With HSE, we obtain for V_O + H near the interface of a-Al2O3 on a-InGa3Zn2O8 (z = 0.7 Å into amorphous Al2O3, with z = 0 at interface 1) (remark: one site in one model; a lower structure may be missing; the passivant doesn't stay bonded at the defect; includes a wider rearrangement of the stack; not checked against measurements) an energy of reaction for passivation, atoms referenced to H2 molecules, Fermi energy at midgap of a-InGa3Zn2O8 (negative = exothermic) of -2.30 eV.
Calculations on near-interface Sn_Ga plus H in an a-SiO2/a-InGaZnO4 stack (z = 2.6 Å into amorphous InGaZnO4, with z = 0 at interface 1) with r²SCAN (remark: one site in one model; not checked against measurements) yield an energy of reaction for passivation, atoms referenced to H2 molecules, Fermi energy at midgap of a-InGaZnO4 (negative = exothermic) of -1.19 eV.
Calculations on V_O with 2 added H near the a-Al2O3/a-InGaZnO4 interface (z = 5.1 Å into amorphous Al2O3, with z = 0 at interface 1) with HISS (remark: one site in one model; a nearby site is lower; a lower state of another sort isn't counted; a lower structure may be missing; the passivant doesn't stay bonded at the defect; not checked against measurements) yield an energy of reaction for passivation, atoms referenced to H2 molecules, Fermi energy at midgap of a-InGaZnO4 (negative = exothermic) of -3.00 eV.
With HSE, we obtain for an N dangling bond (backed by two Si) with added H near the interface of SiO2 on Si3N4 (model 2) (z = 0.9 Å into amorphous Si3N4, with z = 0 at interface 2) (remark: one site in one model; a lower structure may be missing; not checked against measurements) an energy of reaction for passivation, atoms referenced to H2 molecules, Fermi energy at midgap of a-Si3N4 (negative = exothermic) of -1.39 eV.
Calculations on near-interface Hf_Ga plus H in an a-HfO2/a-InGa3Zn2O8 stack (z = 2.8 Å into amorphous InGa3Zn2O8, with z = 0 at interface 1) with HSE (remark: one site in one model; includes a wider rearrangement of the stack; not checked against measurements) yield an energy of reaction for passivation, atoms referenced to H2 molecules, Fermi energy at midgap of a-InGa3Zn2O8 (negative = exothermic) of -2.18 eV.
With r²SCAN, we obtain for V_O + H near the interface of a-HfO2 on a-In3GaZn2O8 (z = 2.0 Å into amorphous HfO2, with z = 0 at interface 1) (remark: one site in one model; a lower structure may be missing; the passivant doesn't stay bonded at the defect; its depth differs with its charge; not checked against measurements) an energy of reaction for passivation, atoms referenced to H2 molecules, Fermi energy at midgap of a-In3GaZn2O8 (negative = exothermic) of -1.04 eV.
Calculations on near-interface Ge_In plus H in an a-HfO2/a-In2O3 stack (z = 3.1 Å into amorphous In2O3, with z = 0 at interface 1) with HISS (remark: one site in one model; includes a wider rearrangement of the stack; not checked against measurements) yield an energy of reaction for passivation, atoms referenced to H2 molecules, Fermi energy at midgap of a-In2O3 (negative = exothermic) of -2.31 eV.
With HISS, we obtain for a Si dangling bond (backed by three Si) with added H near the interface of SiO2 on Si(001) (model 3) (0.9 Å into the Si from interface 2) (remark: one site in one model; a lower structure may be missing; the same calculation in HSE06 missed its lab check) a ΔE_pass (molecular H2 reference, EF at Si midgap, negative if exothermic) of -1.17 eV.